* Si vacancy near the interface of SiO2 on 4H-SiC(11-20), 5.3 Å into the 4H-SiC from interface 2, at a site bonded to 4 C: DFT (r2SCAN) (remark: one site in one model; shallow levels aren't counted; the defect moves or rebonds away from this site) trap charge state in equilibrium with EF at Ev of 4H-SiC 2 e, q(EF = EC), 4H-SiC -3 e